Relaxed structures from a DFT study of Te on Si's site next to a vacancy of Si in Si (Fd-3m)

They can include metastable forms and reference structures, such as a clean host or a free molecule. Learned potentials proposed many of the starting structures, and made any amorphous part.

A periodic cell (Si254Te, charge +1, net moment 1 μB), relaxed in HSE06:
255
Lattice="-10.8781 10.8781 10.8781 10.8781 -10.8781 10.8781 10.8781 10.8781 -10.8781" pbc="T T T"
Si 8.157 10.882 -8.156
Si 10.855 8.158 -8.15
Si 9.505 6.793 -6.792
Si 14.919 6.756 -6.739
Si 12.195 9.481 -6.739
Si 10.879 5.44 -5.44
Si 16.326 5.417 -5.41
Si 8.15 8.159 -5.436
Si 13.591 8.152 -5.395
Si 10.856 10.888 -5.41
Si 14.953 4.063 -4.064
Si 6.794 6.795 -4.081
Si 12.226 6.787 -4.058
Si 9.501 9.515 -4.064
Si 6.8 12.241 -4.085
Si 2.739 5.409 -2.714
Si 8.161 5.439 -2.728
Si 13.598 5.431 -2.709
Si 5.433 8.154 -2.722
Si 10.87 8.159 -2.709
Si 2.725 10.875 -2.718
Si 8.146 10.881 -2.712
Si 5.441 13.602 -2.724
Si 6.808 4.073 -1.374
Si 12.234 4.073 -1.357
Si 17.683 4.07 -1.359
Si 4.084 6.787 -1.359
Si 9.512 6.795 -1.357
Si 14.958 6.793 -1.354
Si 1.368 9.511 -1.359
Si 6.788 9.515 -1.359
Si 12.231 9.519 -1.354
Si 4.088 12.237 -1.363
Si 9.509 12.244 -1.359
Si 1.365 14.958 -1.361
Si 1.474 3.965 -1.347
Si 2.619 18.936 -0.062
Si 10.864 0.009 -0.006
Si 16.315 -0.001 0.006
Si 2.931 2.53 -0.032
Si 8.164 2.725 -0.008
Si 13.594 2.71 -0.002
Si 0.071 5.369 -0.004
Si 5.448 5.425 -0.006
Si 10.877 5.438 0
Si 16.321 5.43 -0.001
Si 2.726 8.149 0
Si 8.149 8.155 -0.002
Si 13.596 8.157 -0.002
Si 0.007 10.872 -0.004
Si 5.438 10.877 0.006
Si 10.869 10.882 -0.001
Si 2.726 13.596 -0.007
Si 5.43 16.323 -0.001
Si 0.006 21.748 -0.001
Si 9.483 -1.337 1.347
Te 4.189 -1.249 1.289
Si 1.389 1.357 1.33
Si 4.102 4.044 1.347
Si 14.952 -1.361 1.363
Si 20.391 -1.356 1.359
Si 6.834 1.395 1.38
Si 12.231 1.356 1.36
Si 17.677 1.363 1.363
Si -1.346 4.071 1.355
Si 9.519 4.081 1.364
Si 14.956 4.069 1.352
Si 1.371 6.782 1.358
Si 6.794 6.792 1.36
Si 12.236 6.797 1.356
Si -1.351 9.509 1.353
Si 4.077 9.513 1.363
Si 9.508 9.518 1.352
Si 1.369 12.234 1.351
Si 6.802 12.238 1.363
Si 4.083 14.953 1.359
Si 1.326 17.643 1.397
Si 16.314 -2.721 2.721
Si 8.157 0.014 2.728
Si 13.592 -0.002 2.721
Si 0.02 2.718 2.711
Si 5.453 2.718 2.728
Si 10.873 2.714 2.721
Si 16.316 2.724 2.724
Si -2.711 5.435 2.716
Si 2.73 5.416 2.705
Si 8.153 5.434 2.721
Si 13.594 5.427 2.706
Si 0.004 8.149 2.715
Si 5.437 8.153 2.721
Si 10.866 8.155 2.706
Si 2.717 10.875 2.721
Si 8.163 10.878 2.724
Si 0.009 13.594 2.703
Si 5.443 13.596 2.722
Si 2.718 16.294 2.728
Si 5.501 -2.829 2.857
Si 2.61 0.062 2.857
Si 9.52 -4.075 4.079
Si 12.226 -1.363 4.075
Si 17.674 -1.359 4.079
Si 6.818 -1.342 4.115
Si -1.352 1.363 4.074
Si 4.097 1.38 4.115
Si 9.52 1.365 4.098
Si 14.955 1.359 4.078
Si -4.078 4.089 4.083
Si 1.363 4.081 4.079
Si 6.803 4.081 4.098
Si 12.236 4.075 4.076
Si -1.362 6.8 4.078
Si 4.076 6.787 4.075
Si 9.514 6.797 4.076
Si 14.957 6.786 4.054
Si 1.353 9.515 4.08
Si 6.798 9.516 4.078
Si 12.225 9.518 4.054
Si -1.348 12.234 4.053
Si 4.08 12.235 4.079
Si 1.353 14.945 4.086
Si 13.592 -2.728 5.437
Si 10.883 -0.004 5.449
Si 16.315 0.001 5.438
Si -2.716 2.73 5.438
Si 13.597 2.719 5.437
Si -0.004 5.444 5.439
Si 5.435 5.444 5.449
Si 10.873 5.434 5.433
Si -5.443 5.458 5.444
Si 13.578 8.139 5.388
Si -2.727 8.167 5.433
Si 2.711 8.153 5.437
Si 8.158 8.158 5.437
Si -0.012 10.88 5.438
Si 5.439 10.876 5.438
Si -2.696 13.622 5.382
Si 2.72 13.589 5.442
Si -5.437 16.306 5.438
Si 8.171 -2.728 5.459
Si 5.436 -0.002 5.469
Si 2.711 2.732 5.459
Si 8.159 2.72 5.453
Si -4.047 12.27 6.719
Si 6.807 -4.087 6.814
Si 12.248 -4.099 6.806
Si 4.079 -1.36 6.826
Si 9.531 -1.365 6.814
Si 14.954 -1.364 6.794
Si 1.352 1.368 6.814
Si 6.802 1.363 6.816
Si 12.244 1.36 6.803
Si -1.37 4.099 6.805
Si 4.073 4.092 6.814
Si 9.52 4.082 6.806
Si 14.961 4.08 6.792
Si -4.091 6.834 6.811
Si 1.34 6.809 6.806
Si 6.799 6.805 6.803
Si 12.236 6.797 6.782
Si -1.386 9.529 6.801
Si 4.075 9.515 6.794
Si 9.519 9.522 6.792
Si 1.356 12.233 6.797
Si 6.801 12.24 6.793
Si -6.788 14.932 6.801
Si -1.36 14.958 6.788
Si 13.593 5.438 8.144
Si 10.877 8.154 8.144
Si -2.754 10.927 8.132
Si -5.39 13.563 8.132
Si 8.175 -5.454 8.165
Si 5.446 -2.727 8.172
Si 10.893 -2.736 8.164
Si 2.712 0.007 8.172
Si 8.164 -0.006 8.166
Si -0.015 2.736 8.165
Si 5.433 2.725 8.166
Si 10.881 2.719 8.16
Si 8.158 5.442 8.16
Si -2.738 5.471 8.164
Si 2.703 5.454 8.164
Si -5.466 8.231 8.151
Si -0.031 8.178 8.164
Si 5.435 8.164 8.16
Si -8.086 10.851 8.151
Si 2.714 10.872 8.156
Si 8.163 10.881 8.154
Si 0 13.6 8.15
Si 5.442 13.585 8.166
Si 9.564 -4.125 9.523
Si 6.813 -1.372 9.525
Si 4.067 1.374 9.525
Si 9.524 1.359 9.521
Si -4.083 4.089 9.516
Si 1.314 4.125 9.523
Si 6.797 4.085 9.521
Si -6.784 6.801 9.49
Si 4.072 6.808 9.519
Si 9.519 6.804 9.517
Si -1.474 6.913 9.531
Si 1.347 9.523 9.519
Si 6.797 9.527 9.515
Si -4.364 9.862 9.48
Si -6.456 11.953 9.48
Si -1.366 12.247 9.504
Si 4.075 12.227 9.519
Si -2.91 8.37 10.846
Si 8.167 -8.165 10.879
Si 8.186 -2.748 10.874
Si 5.438 -0.001 10.874
Si -2.726 2.728 10.879
Si 2.691 2.748 10.874
Si 8.155 2.717 10.873
Si 5.433 5.446 10.874
Si 10.866 5.427 10.871
Si -0.07 5.511 10.874
Si 2.709 8.165 10.879
Si 8.156 8.166 10.871
Si 6.807 -4.088 12.231
Si 4.078 -1.361 12.231
Si 1.351 1.368 12.231
Si 6.797 1.358 12.231
Si -1.368 4.094 12.234
Si 4.069 4.088 12.231
Si 9.512 4.073 12.236
Si -4.082 6.829 12.208
Si 1.343 6.81 12.236
Si 6.795 6.808 12.229
Si 5.442 -2.725 13.583
Si 2.714 0.003 13.583
Si 8.162 -0.005 13.582
Si -0.004 2.728 13.594
Si 5.433 2.723 13.582
Si 2.709 5.444 13.593
Si 8.154 5.448 13.581
Si -2.722 5.459 13.589
Si -0.024 8.17 13.583
Si 6.798 -1.361 14.938
Si 4.078 1.359 14.939
Si 6.795 4.091 14.931
Si -1.35 1.361 14.961
Si -4.076 4.087 14.953
Si 1.361 4.077 14.956
Si 4.076 6.792 14.958
Si 0.019 -0.003 16.322
Si 5.442 0.003 16.291
Si -2.71 2.723 16.316
Si 2.727 2.712 16.311
Si 0.004 5.435 16.317
Si 4.055 -1.384 17.603
Si 1.395 1.348 17.689
Si -1.34 4.069 17.683
Si 0.032 2.701 19.042
Si 1.361 -1.345 20.369
Si -1.35 1.357 20.394

A periodic cell (Si254Te, net moment 2 μB), relaxed in r2SCAN:
255
Lattice="-10.8885 10.8885 10.8885 10.8885 -10.8885 10.8885 10.8885 10.8885 -10.8885" pbc="T T T"
Si 9.527 9.526 -9.528
Si 10.888 8.165 -8.167
Si 8.17 10.888 -8.164
Si 8.166 8.163 -5.449
Si 5.445 10.886 -5.445
Si 5.451 16.319 -5.432
Si 4.085 4.09 -4.083
Si 6.804 6.8 -4.091
Si 12.251 6.807 -4.091
Si 9.526 9.529 -4.091
Si 6.806 12.25 -4.085
Si 4.081 14.964 -4.076
Si 5.444 2.723 -2.725
Si 16.332 2.724 -2.724
Si 8.166 5.443 -2.729
Si 13.611 5.443 -2.732
Si 5.444 8.163 -2.727
Si 10.886 8.167 -2.732
Si 2.721 10.886 -2.722
Si 8.168 10.888 -2.724
Si 5.446 13.606 -2.719
Si 2.723 16.33 -2.717
Si 4.083 1.365 -1.36
Si 6.805 4.084 -1.363
Si 12.252 4.082 -1.366
Si 4.082 6.807 -1.362
Si 9.526 6.807 -1.366
Si 6.804 9.528 -1.366
Si 4.081 12.248 -1.36
Si 1.36 14.971 -1.36
Si 13.517 8.073 -0.069
Si -0.001 0.001 0.001
Si 5.443 -0.001 0
Si 16.332 -0.001 0
Si 2.719 2.727 -0.001
Si 8.162 2.718 -0.003
Si 13.61 2.718 -0.005
Si 5.442 5.444 -0.002
Si 10.875 5.431 -0.009
Si 16.331 5.442 0
Si 2.719 8.168 -0.001
Si 8.162 8.166 -0.004
Si 5.443 10.888 0
Si 10.887 10.887 0
Si 2.721 13.609 0.001
Si -0.003 16.33 0.001
Si 4.083 -1.361 1.362
Si 9.528 -1.361 1.361
Si 1.363 1.361 1.361
Si 6.803 1.359 1.362
Si 12.25 1.359 1.359
Si 17.697 1.359 1.36
Si -1.355 4.082 1.358
Si 4.083 4.084 1.361
Si 9.52 4.076 1.362
Si 14.974 4.075 1.357
Si 1.359 6.806 1.361
Si 6.803 6.806 1.359
Si 12.22 6.776 1.386
Si 4.081 9.527 1.36
Si 9.52 9.53 1.357
Si 1.357 12.247 1.358
Si 6.803 12.253 1.36
Si 4.082 14.972 1.36
Si 1.36 17.693 1.36
Si 5.444 -2.721 2.723
Si 10.888 -2.723 2.722
Si 2.723 0 2.723
Si 8.165 -0.002 2.722
Si 13.611 -0.002 2.721
Si 0.004 2.722 2.724
Si 5.442 2.721 2.722
Si 10.886 2.716 2.719
Si 16.336 2.718 2.722
Si -2.714 5.443 2.721
Si 2.721 5.444 2.722
Si 8.16 5.442 2.719
Si 13.608 5.423 2.724
Si -0.003 8.172 2.715
Si 5.442 8.167 2.721
Si 10.867 8.164 2.724
Si 2.72 10.889 2.72
Si 8.162 10.892 2.722
Si -0.009 13.607 2.715
Si 5.444 13.615 2.724
Si 2.721 16.332 2.722
Si 4.082 -4.083 4.083
Si 9.524 -4.078 4.087
Si 1.361 -1.362 4.083
Si 6.803 -1.359 4.086
Si 12.248 -1.361 4.083
Si 17.693 -1.362 4.08
Si -1.354 1.36 4.087
Si 4.085 1.359 4.086
Si 9.527 1.359 4.083
Si 14.973 1.358 4.082
Si -4.079 4.082 4.08
Si 1.366 4.08 4.087
Si 6.803 4.083 4.082
Si 12.243 4.073 4.088
Si -1.355 6.807 4.081
Si 4.083 6.804 4.083
Si 9.518 6.799 4.088
Si 14.946 6.775 4.112
Si 1.359 9.526 4.081
Si 6.803 9.529 4.082
Si 12.219 9.502 4.113
Si -4.059 9.551 4.085
Si -1.382 12.241 4.059
Si 4.082 12.249 4.08
Si 1.356 14.968 4.077
Si -1.365 17.689 4.077
Si 10.887 -5.44 5.445
Si 2.728 -2.717 5.445
Si 13.609 -2.723 5.443
Si 10.886 -0.002 5.445
Si -2.717 2.721 5.445
Si 8.167 2.723 5.44
Si 13.612 2.716 5.445
Si 0.004 5.443 5.445
Si 5.442 5.442 5.445
Si 10.886 5.442 5.445
Si -2.714 8.166 5.446
Si 2.721 8.165 5.443
Si 8.16 8.168 5.445
Si -5.446 10.887 5.445
Si -0.009 10.891 5.43
Si 5.442 10.89 5.443
Si -2.725 13.607 5.429
Si 2.719 13.61 5.439
Si -0.002 16.331 5.439
Si 5.446 -5.431 5.453
Si 8.163 -2.716 5.452
Si 0.013 0.002 5.453
Si 5.448 0.004 5.451
Si 2.728 2.719 5.452
Si 13.608 8.164 5.465
Si 10.874 10.896 5.457
Si 9.524 -6.797 6.807
Si 6.796 -4.059 6.826
Si 12.244 -4.078 6.808
Si 4.086 -1.359 6.813
Si 9.518 -1.351 6.813
Si 14.97 -1.362 6.804
Si 1.385 1.352 6.825
Si 6.813 1.368 6.806
Si 12.249 1.359 6.805
Si -1.354 4.08 6.807
Si 4.093 4.075 6.813
Si 9.526 4.082 6.805
Si -4.079 6.807 6.806
Si 1.366 6.8 6.808
Si 6.803 6.804 6.805
Si 12.243 6.799 6.814
Si -6.803 9.53 6.812
Si -1.355 9.529 6.806
Si 4.083 9.526 6.804
Si 9.519 9.526 6.812
Si 1.356 12.248 6.797
Si -4.081 12.252 6.802
Si 6.805 12.251 6.803
Si -1.364 14.969 6.797
Si 4.085 14.971 6.798
Si 10.886 -8.161 8.166
Si 8.163 -5.43 8.168
Si 13.607 -5.44 8.166
Si 5.472 -2.656 8.206
Si 10.879 -2.716 8.168
Si 2.787 0.027 8.205
Si 8.15 -0.001 8.181
Si 0.014 2.719 8.168
Si 5.444 2.706 8.18
Si 10.891 2.723 8.165
Si -2.717 5.442 8.166
Si 2.728 5.435 8.168
Si 8.167 5.447 8.165
Si -5.441 8.165 8.169
Si 0.004 8.163 8.165
Si 5.442 8.165 8.166
Si 10.886 8.168 8.171
Si -8.167 10.892 8.169
Si -2.721 10.888 8.164
Si 2.719 10.888 8.161
Si 8.161 10.891 8.17
Si -0.002 13.61 8.16
Si 9.528 -9.526 9.527
Si 6.808 -6.803 9.524
Si 12.244 -6.797 9.528
Si 4.107 -4.085 9.502
Si 9.505 -4.058 9.536
Si 12.245 -1.359 9.528
Si 1.359 -1.337 9.502
Si -1.358 1.363 9.524
Si 9.525 1.367 9.518
Si -4.082 4.084 9.526
Si 1.386 4.061 9.536
Si 6.812 4.081 9.519
Si -6.804 6.806 9.529
Si -1.353 6.8 9.528
Si 4.085 6.801 9.528
Si 9.527 6.804 9.528
Si -9.527 9.528 9.529
Si -4.08 9.528 9.528
Si 1.363 9.526 9.526
Si 6.803 9.526 9.528
Si -1.36 12.25 9.525
Si 4.084 12.248 9.523
Si 6.725 -1.206 9.603
Si 4.235 1.283 9.6
Si 8.167 -8.165 10.888
Si 10.878 -5.43 10.885
Si 8.123 -2.654 10.858
Si 10.88 0.003 10.884
Si -2.72 2.723 10.888
Si 2.789 2.679 10.859
Si 8.151 2.707 10.886
Si -5.443 5.444 10.889
Si 0.014 5.434 10.885
Si 5.448 5.437 10.884
Si -8.166 8.167 10.89
Si -2.718 8.163 10.888
Si 2.723 8.164 10.887
Si 8.165 8.165 10.889
Si 0 10.887 10.886
Te 4.236 -1.204 12.095
Si 6.734 1.289 12.105
Si 6.83 -4.085 12.224
Si 9.518 -1.359 12.245
Si 1.359 1.386 12.225
Si -1.363 4.09 12.247
Si 4.085 4.074 12.245
Si 9.519 4.074 12.239
Si -4.084 6.807 12.249
Si 1.362 6.804 12.249
Si 6.803 6.801 12.246
Si 4.083 9.526 12.249
Si 8.127 0.026 13.546
Si 5.47 2.682 13.545
Si -0.002 2.731 13.609
Si -2.723 5.448 13.612
Si 2.728 5.441 13.604
Si 8.163 5.435 13.604
Si 5.444 8.164 13.608
Si 5.511 -2.816 13.703
Si 2.627 0.068 13.705
Si 6.796 4.062 14.947
Si -1.363 1.365 14.969
Si 4.106 1.385 14.974
Si -4.085 4.091 14.976
Si 1.362 4.09 14.969
Si 4.082 6.804 14.97
Si -2.723 2.728 16.333
Si 2.722 2.731 16.334
Si 5.446 5.435 16.319
Si 1.363 1.365 17.695

A periodic cell (Si254Te), relaxed in r2SCAN:
255
Lattice="-10.8885 10.8885 10.8885 10.8885 -10.8885 10.8885 10.8885 10.8885 -10.8885" pbc="T T T"
Si 10.892 8.178 -8.168
Si 9.539 6.833 -6.791
Si 6.797 9.532 -6.798
Si 9.52 12.254 -6.807
Si 6.804 14.97 -6.797
Si 13.602 8.157 -5.459
Si 10.879 10.888 -5.452
Si 10.886 5.449 -5.438
Si 8.163 8.176 -5.435
Si 5.434 10.889 -5.431
Si 5.443 16.323 -5.428
Si 9.54 4.097 -4.052
Si 6.805 6.787 -4.1
Si 12.25 6.805 -4.082
Si 9.522 9.535 -4.077
Si 6.8 12.251 -4.075
Si 4.073 14.967 -4.071
Si 5.45 2.721 -2.72
Si 10.892 2.719 -2.709
Si 13.603 5.428 -2.729
Si 8.163 5.452 -2.71
Si 5.439 8.155 -2.731
Si 10.882 8.163 -2.724
Si 8.165 10.893 -2.713
Si 5.436 13.607 -2.711
Si 4.085 1.365 -1.358
Si 9.523 1.36 -1.354
Si 14.972 1.36 -1.36
Si 1.368 4.087 -1.369
Si 6.797 4.089 -1.355
Si 12.251 4.075 -1.351
Si 4.067 6.813 -1.362
Si 9.522 6.81 -1.351
Si 14.97 6.771 -1.367
Si 6.8 9.521 -1.365
Si 12.237 9.524 -1.362
Si 4.067 12.247 -1.354
Si 4.075 17.688 -1.353
Si 6.802 14.964 -1.35
Si -0.002 0.003 0.001
Si 5.444 -0.001 0.003
Si 10.887 -0.001 0.005
Si 16.333 0.001 0.001
Si 2.722 2.727 0.001
Si 8.16 2.723 0.003
Si 13.613 2.717 0.008
Si 0.002 5.447 0
Si 10.879 5.435 0.001
Si 16.338 5.429 0.003
Si 5.434 5.456 0.002
Si 13.583 8.122 -0.028
Si 2.693 8.181 0
Si 8.164 8.174 0.006
Si 5.435 10.883 -0.004
Si 2.7 13.606 0.006
Si 5.438 16.327 0.007
Si 2.718 19.055 0.004
Si 4.083 -1.361 1.361
Si 14.974 -1.36 1.366
Si 20.411 -1.355 1.361
Si 1.36 1.366 1.36
Si 6.805 1.359 1.364
Si 12.249 1.358 1.368
Si 17.693 1.362 1.361
Si 4.067 4.102 1.364
Si 9.52 4.079 1.367
Si 14.973 4.076 1.37
Si 1.312 6.849 1.369
Si 6.8 6.812 1.364
Si 12.236 6.786 1.371
Si 4.067 9.533 1.36
Si 9.53 9.532 1.366
Si 6.802 12.243 1.357
Si 1.325 12.26 1.373
Si 4.071 14.965 1.361
Si 1.352 17.695 1.36
Si 16.338 -2.723 2.722
Si 2.725 0.006 2.719
Si 8.175 -0.009 2.72
Si 13.611 -0.001 2.729
Si 19.048 0.001 2.725
Si -0.003 2.725 2.722
Si 5.441 2.734 2.719
Si 10.886 2.72 2.726
Si 16.329 2.717 2.736
Si -2.722 5.442 2.728
Si 13.611 5.436 2.73
Si 2.694 5.473 2.719
Si 8.166 5.452 2.723
Si -0.085 8.234 2.715
Si 5.435 8.176 2.72
Si 10.897 8.174 2.726
Si 2.699 10.893 2.719
Si 8.168 10.896 2.723
Si -0.046 13.616 2.728
Si 5.436 13.602 2.716
Si 2.707 16.326 2.72
Si -2.69 16.365 2.738
Si -4.017 14.931 4.045
Si 1.362 -1.353 4.077
Si 6.81 -1.369 4.078
Si 12.257 -1.371 4.088
Si 4.084 1.368 4.077
Si 9.527 1.357 4.086
Si 14.956 1.362 4.103
Si 1.356 4.09 4.081
Si 6.804 4.089 4.082
Si 12.245 4.079 4.092
Si -1.368 6.811 4.089
Si 4.072 6.816 4.08
Si 9.53 6.812 4.086
Si 14.967 6.794 4.1
Si -4.06 9.527 4.126
Si 1.335 9.535 4.08
Si 6.802 9.537 4.077
Si -1.4 12.241 4.094
Si 4.071 12.247 4.079
Si 1.339 14.966 4.08
Si 6.808 14.959 4.072
Si 4.078 17.684 4.073
Si 8.175 -2.723 5.444
Si 13.621 -2.739 5.438
Si 5.449 0.001 5.43
Si 10.891 -0.002 5.448
Si 2.723 2.729 5.437
Si 8.167 2.726 5.443
Si -0.002 5.448 5.445
Si 10.887 5.444 5.449
Si 5.443 5.459 5.436
Si 2.708 8.174 5.438
Si 8.167 8.182 5.435
Si -0.016 10.894 5.446
Si 5.438 10.893 5.44
Si 2.707 13.607 5.439
Si 5.439 16.314 5.428
Si -2.722 2.722 5.454
Si 13.583 2.718 5.474
Si -2.724 8.145 5.47
Si -5.442 10.872 5.463
Si -2.69 13.626 5.48
Si 6.814 -4.111 6.779
Si 12.253 -4.084 6.806
Si 4.081 -1.369 6.773
Si 9.529 -1.354 6.813
Si 14.956 -1.364 6.815
Si 1.348 1.369 6.788
Si 6.799 1.363 6.798
Si 12.201 1.367 6.849
Si -1.358 4.085 6.813
Si 4.078 4.098 6.794
Si 9.521 4.088 6.811
Si -4.085 6.792 6.827
Si 1.358 6.81 6.806
Si 6.804 6.825 6.793
Si 12.246 6.805 6.811
Si -6.808 9.528 6.823
Si -1.363 9.525 6.812
Si 4.075 9.533 6.801
Si 9.534 9.533 6.802
Si 1.353 12.247 6.808
Si 6.807 12.249 6.8
Si -4.076 12.251 6.808
Si 4.078 14.96 6.797
Si 5.41 -2.773 8.117
Si 2.695 -0.03 8.124
Si 8.165 5.468 8.146
Si 13.621 -5.452 8.152
Si 8.175 -5.445 8.168
Si 10.887 -2.717 8.173
Si 8.178 0.036 8.176
Si 13.582 -0.001 8.182
Si 0.009 2.724 8.176
Si 10.805 2.715 8.233
Si 5.47 2.763 8.15
Si -2.722 5.434 8.183
Si 13.597 5.437 8.176
Si 2.725 5.455 8.168
Si -5.447 8.159 8.178
Si -0.001 8.167 8.173
Si 5.441 8.176 8.161
Si 10.887 8.171 8.169
Si -8.166 10.89 8.173
Si -2.724 10.887 8.173
Si 2.718 10.891 8.168
Si 8.17 10.892 8.163
Si 5.443 13.607 8.163
Si 6.873 -1.487 9.402
Si 3.993 1.429 9.41
Si 6.81 -6.812 9.521
Si 9.529 -4.076 9.536
Si -1.358 1.365 9.534
Si 1.378 4.086 9.535
Si 6.83 4.123 9.527
Si 12.225 4.079 9.536
Si -1.355 6.8 9.535
Si 4.081 6.82 9.53
Si 9.525 6.81 9.526
Si -9.53 9.531 9.531
Si -4.082 9.524 9.534
Si 1.359 9.529 9.533
Si 6.807 9.532 9.525
Si 12.198 -1.333 9.557
Si 9.373 1.431 9.672
Si 8.175 -8.17 10.881
Si 8.177 -2.712 10.926
Si 0.006 0.005 10.895
Si 10.806 0.034 10.923
Si -2.72 2.721 10.898
Si 2.757 2.741 10.915
Si 0.013 5.442 10.896
Si 10.873 5.444 10.895
Si 5.447 5.459 10.873
Si -2.718 8.161 10.894
Si 2.723 8.171 10.892
Si 8.165 8.17 10.888
Te 5.576 0.098 10.987
Si 7.909 2.766 11.097
Si 9.526 -6.804 12.247
Si 1.385 1.357 12.248
Si 9.488 4.092 12.241
Si 6.799 -4.091 12.253
Si 3.993 -1.479 12.319
Si 9.37 -1.214 12.32
Si 4.283 3.955 12.263
Si -1.349 4.079 12.254
Si -4.081 6.798 12.251
Si 1.419 6.759 12.255
Si 6.812 6.806 12.253
Si -1.343 9.508 12.254
Si 5.938 2.497 13.393
Si 2.757 0.026 13.632
Si 0.022 2.721 13.611
Si -2.715 5.441 13.613
Si 2.824 5.36 13.582
Si 0.034 8.136 13.609
Si -5.445 8.161 13.609
Si 5.47 -2.738 13.653
Si 7.906 0.21 13.659
Si 4.281 1.373 14.849
Si 1.378 -1.355 14.976
Si -1.349 1.364 14.97
Si 1.412 4.067 14.957
Si -1.344 6.796 14.973
Si 4.102 6.782 14.962
Si 2.725 -2.722 16.345
Si 0.013 0.006 16.332
Si -2.715 2.723 16.331
Si 2.822 2.693 16.252
Si 0.03 5.431 16.322
Si 5.469 5.403 16.293
Si 1.418 1.365 17.65
Si -1.344 4.083 17.687
Si 4.102 4.072 17.673
Si 0.033 2.719 19.027
Si -1.343 1.364 20.398
